Computed values

the gas-phase dissociative electron attachment e⁻ + ScCl2(NCO) → ScCl(NCO) + Cl⁻
functional: PBE0-D3(BJ)//ωB97X-D3(BJ)
remark: not checked against measurements
0 K thermochemical limit for the reaction: 1.70 eV

Mo on Ru's site in amorphous Ru50Zr50, mean over sites
functional: PBEsol on r2SCAN geometries
remark: not checked against measurements; a learned potential made the glass; sites were chosen for an easy hop of the host's atom
activation barrier for a jump into an adjacent vacant Ru site: 1.12 eV

e + NiO(OH) → O + Ni(OH)+ + 2e (dissociative ionization, gas phase)
functional: ωB97M-V//ωB97X-D3(BJ)
remark: not checked against measurements
0 K thermochemical limit for the reaction: 12.04 eV

rupture of the Si–N bond of Si(OH)3-NHSiH3 (a model cluster for silicon nitride) by a water molecule with the aid of ethane-1,2-diamine in aqueous solution, 3 additional explicit water molecules, 1 M etchant, associative mechanism
functional: LC-ωPBE-D3(BJ)/SMD//B3LYP-D4
remark: this method missed its lab check
ΔGPC relative to isolated reactants (T = 25 °C): -10.5 kJ/mol

otherwise hydrogen-terminated Si(001) 2x1 surface, reaction SiHCl3(g) → SiHCl2* + Cl* (dissociative adsorption; SiHCl2 goes to the Ge atom and Cl to the Si atom) at the two atoms of one dimer (bare Si and bare Ge), slab model with a 2.36 nm² lateral cell
functional: RPBE//r2SCAN+rVV10
remark: r2SCAN+rVV10 missed its lab check on barriers
ΔE‡ (from the adsorbed state): 0.35 eV
energy of the transition state above the separated reactants: 0.51 eV
reverse activation barrier Ea(rev): 1.73 eV
maximum uphill energy along the reaction pathway, from any state to any later one: 0.51 eV

slab model of the orthorhombic Pca21 HfO2 (001) surface (free-standing, 2 cation layers), [001] polar axis, F⁻ ions added on the positive face and oxygen replaced with fluorine on the negative, 1 per face per 26 Å², face polarity from the unrelaxed cut
functional: r2SCAN+rVV10
remark: not checked against measurements; the film left that phase as it relaxed, and what it became depends on the search; rough, as the bare film leaves this phase
ΔE per added surface charge pair vs. the bare slab (HF consumed, H2O released, ΔE < 0 is favorable): -1.856 eV

bare Co(0001), P atom (in PH2; bonded to 2 H, and to 3 Co of the surface) of reacted PH3 (split into PH2 (on Co) and H (on Co)), coverage 1.19 per nm²
functional: r2SCAN+rVV10
remark: other products may be lower
shortest P-H bond distance: 1.41 Å
maximum bond distance r_max(P–H): 1.60 Å
shortest P–Co_surf bond distance: 2.15 Å
longest adsorbate–surface P–Co bond: 2.18 Å
height relative to the topmost heavy atom of the surface before adsorption: 1.7 Å

gas-phase dissociation BCl2(SMe) → BCl2 + SMe
functional: ωB97M-V//ωB97X-D3(BJ)
remark: not checked against measurements
energy required to break the bond at T = 0 K: 4.49 eV

Ge(100)-(2×1), with one OH and one H on each dimer, and every OH on the same side of the row, band of the torsion of OH bonded to Ge (the higher in wavenumber of 2 such; one mode per cell) at the reacting site after the step O-H* + Hf(NEtMe)4 → O-Hf(NEtMe)3* + HNEtMe, 1.3 nm² cell
functional: GGA-PBEsol
remark: the product may have lower forms
harmonic frequency: 811 cm⁻¹

amorphous InGaZnO4, Ga atom (neighbours O at 1.80, 1.87, 1.87 and 1.90 Å; nearest metal In at 3.03 Å; 4.41 Å from the defect) at an O vacancy (charge +1; the missing O was bonded to 2 Ga and 1 Zn; nearest metals Ga at 1.1 Å, Zn at 2.1 Å, Ga at 2.8 Å, Ga at 3.0 Å and Ga at 3.2 Å)
functional: LAK on r2SCAN geometries
remark: not checked against measurements; a learned potential made the glass; the isotropic part lacks core polarization; this form is never the stable one in HSE06
A_iso(⁶⁹Ga): 53.3 MHz
principal value of A(⁶⁹Ga) with the smallest magnitude: 50.6 MHz
⁶⁹Ga hyperfine coupling Ayy (intermediate-magnitude principal value): 50.8 MHz
largest-magnitude ⁶⁹Ga A-tensor principal component: 58.7 MHz

adsorbed SiH3SiH2 on Mo(321)
functional: rev-vdW-DF2
remark: this method missed its lab check; an adsorbate has partly split; some starts fell apart, so it may be short-lived
formation energy ΔEf with respect to gaseous SiH4 and H2: -3.36 eV

RP-structured Sr3Ti2O7, (001) film at +2% biaxial strain, space group Cmc21, the ideal Ruddlesden-Popper cell's axes a ≤ b
functional: GGA-PBEsol
remark: the same calculation in PBEsol on the r2SCAN+rVV10 structure missed its lab check; functionals give different space groups
a-axis high-frequency permittivity ε∞: 5.27
high-frequency relative permittivity ε∞ in the b direction: 5.27
ε∞ (E ∥ c): 5.21

rutile GeO2 (P4_2/mnm), W interstitial
functional: r²SCAN
remark: the guest may have taken a host atom's site; this charge state isn't settled
minimum W–O interatomic distance in charge state +6: 1.80 Å
minimum W–O interatomic distance in charge state +5: 1.84 Å

additional copper atom in the amorphous LaAlO3 matrix, q = 0, average of the lowest-energy sites of the cells
functional: r²SCAN
remark: this method missed its lab check; a learned potential made the glass; charge or spin leaves the guest in some cells
nearest-neighbour distance from Cu: 1.85 Å

the gas-phase dissociation SnCl(NMe2)⁻ → SnCl + NMe2⁻
functional: ωB97M-V//ωB97X-D3(BJ)
remark: not checked against measurements
0 K dissociation energy: 3.13 eV

amorphous Si3N4 with 4.3 NH2 and 4.3 NH per 100 Å² of surface, reaction NH2* + PhSH → SPh* + NH3 (PhSH = benzenethiol), 1.16 nm² of surface per supercell
functional: r2SCAN+rVV10
remark: not checked against measurements; its edge-sharing tetrahedra may be unusually reactive; one patch of a glass that a learned potential made; the slab has a lower form
reaction energy with the products still adsorbed, referenced to the separated reactants: -0.33 eV
overall energy change of reaction from isolated reactants to isolated products: -0.15 eV
gaseous product desorption energy: 0.18 eV

amorphous silicon oxyfluoride (SiOF) whose F atomic fraction is 7% (represented by Si36F8O68), one He atom, transition-state structure in the ring of 12 Si and 12 O forming one cell's limiting constriction, whose centre lies 2.53 Å from the nearest atom of the undistorted network, shortest contact 2.60 Å from guest He to host O
functional: r2SCAN+rVV10
remark: the glass is a bond-switching model
net atomic charge on He (Bader): -0.01 e
displacement of the most displaced atom of the amorphous host: 0.15 Å
energy cost of deforming the glass: 0.01 eV

tetragonal Al3V (I4/mmm), N interstitial, tetragonal D0_22-ordered, space group I4/mmm (No. 139)
functional: GGA-PBEsol
remark: not checked against measurements
ΔEf relative to the most stable N site (Al-rich limit set by E_f = 0 for a native defect): 0.56 eV
ΔEf relative to the most stable N site (V-rich limit set by E_f = 0 for a native defect): 0.00 eV
formation energy relative to the most stable N site, at the midpoint of the chemical potential range: 0.00 eV

gaseous HfCl3(NC4H8)⁺, doublet, cation of: trichloro(pyrrolidino)hafnium
functional: ωB97X-D3(BJ)
r(Hf-Cl) (center to ligand): 2.291 Å
interatomic distance d(Hf-N): 2.183 Å
minimum bond angle θ(Cl–Hf–Cl): 115 deg
maximum Cl-Hf-Cl angle: 116 deg
θ_min(Cl–Hf–N): 102 deg
θ_max(Cl–Hf–N): 104 deg

tetragonal (P42/nmc) Hf0.5Zr0.5O2 with La on 6.25% of the cation sites and compensating vacancies on 1.56% of the O sites, clamped to the polar phase's (001) plane at -1% biaxial strain, in its own lowest orientation, one quasi-random Hf15Zr15La2O63 cell
functional: HSE06 on r2SCAN+rVV10 geometries
remark: not checked against measurements
highest occupied electronic level measured from that of the polar Pca2_1 film, with energies lined up at the anions: -0.06 eV
E_CBM − E_CBM(polar Pca21 film), aligned at the anions: 0.45 eV

4H-SiC (P6_3mc), pair made of a vanadium-for-Si substitution and the F interstitial, 4H polytype, charge +1, Cs symmetry, atom: the defect's F, with 1 C and 1 V as neighbours
functional: r²SCAN
remark: further local modes may be missing
bond angle θ(C-F-V): 157 deg

amorphous SiO2 with a methylated surface, used as a model of SiOCH, having 2.8 Si-CH3 and 1.4 OH per square nanometer, reaction Ru(tmm)(CO)3 → Ru(tmm)(CO)2* + CO (Ru(tmm)(CO)3 = tricarbonyl(trimethylenemethane)ruthenium) at a full inhibitor layer of octylphosphonic acid (bound by OctPO3H2 + OH* → PC8H18O3* + H2O; 0.7 per nm²), 1.45 nm² of surface per supercell
functional: ωB97M-V//r2SCAN+rVV10
remark: not checked against measurements; one patch of a glass that a learned potential made; the slab may have a lower form
overall energy change of reaction from isolated reactants to isolated products: 0.83 eV

otherwise clean InP(110) surface, reaction C2H5* → H* + C2H4(g) (β-hydride elimination; the group's β H atom goes to a surface P atom that is bonded to its site) at two bonded surface atoms (In-C2H5 and bare P), slab model with a 1.47 nm² lateral cell
functional: rev-vdW-DF2//r2SCAN+rVV10
remark: not checked against measurements; the reference surface relaxed to a lower form
energy barrier: 1.04 eV
reverse activation energy from the adsorbed products: 0.53 eV

reaction Si(CH3)(N(C(CH3)(NCH3))(CH3))* → Me-amd* + SiCH3* on Ir(111), Me-amd: N,N'-dimethylacetamidinate
functional: r2SCAN+rVV10//rev-vdW-DF2
remark: the same calculation in rev-vdW-DF2 missed its lab check
barrier height from the adsorbed reactant to the transition state: 0.24 eV

gas-phase dissociative electron attachment e⁻ + EtCOMe → CH3C(O)CH2 + CH3⁻, parent molecule: 2-butanone
functional: CCSD(T)//ωB97X-D3(BJ)
remark: not checked against measurements
0 K thermochemical limit for the reaction: 3.53 eV

amorphous 2:1:2 indium-gallium-zinc oxide, O atom (bonded to 1 In, 1 Ga and 2 Zn; 2.85 Å from the defect) at an O vacancy holding one H (charge +1; as H on metal; the missing O was bonded to 1 In, 1 Ga and 1 Zn; nearest metals Ga at 1.6 Å, Zn at 2.0 Å, In at 2.4 Å, Zn at 3.5 Å and Zn at 3.7 Å)
functional: HSE06 on r2SCAN geometries
remark: such values missed their lab check; a learned potential made the glass
¹⁷O quadrupole coupling C_Q (eQV_zz/h): -3.18 MHz

inward transport of oxygen atoms at the (110)-oriented rhodium surface, 1.6 O/nm², most stable site at depth ≤ 2.15 Å → most stable site at 2.15–4.3 Å depth
functional: rev-vdW-DF2
overall activation energy (no ZPE): 1.31 eV
ΔE_ZPE (transition state minus initial state): -0.03 eV
pre-exponential factor at 300 °C: 8.7e+12 s⁻¹

Ti (P63/mmc), Ag migration by the vacancy mechanism, on Ti's site, paired with a vacancy of Ti
functional: PBEsol on r2SCAN geometries
remark: not checked against measurements
migration barrier within the (001) plane: 0.74 eV
upper bound on the migration barrier for three-dimensional diffusion: 0.90 eV
highest saddle-point energy for solute jumps, relative to the most stable solute–vacancy pair: 0.74 eV
binding energy of the solute–vacancy pair (positive values mean binding): 0.14 eV

the gas-phase dissociation GeH2MeCl → GeH2Me + Cl
functional: CCSD(T)//ωB97X-D3(BJ)
remark: not checked against measurements
energy required to break the bond at T = 0 K: 4.24 eV

gas-phase reaction HfCp2Br2 → HfCp2Br + Br
functional: r2SCAN-D4//PBE0-D3(BJ)
remark: not checked against measurements
reaction enthalpy for bond cleavage at 298 K: 377.0 kJ/mol

clean anatase TiO2(101) surface, reaction HfCl3* → HfCl2* + Cl* (further dissociation; following HfCl4 → HfCl3* + Cl*; the grafted Hf is bonded to three O of the surface), slab model with a 1.16 nm² lateral cell
functional: r2SCAN+rVV10
remark: not checked against measurements
energy barrier: 0.09 eV
reverse activation barrier Ea(rev): 0.02 eV

Al(AsH3) + H channel of gas-phase AlH(AsH3) dissociation
functional: ωB97M-V//ωB97X-D3(BJ)
remark: not checked against measurements; the neutral has a lower form
energy required to break the bond at T = 0 K: 3.10 eV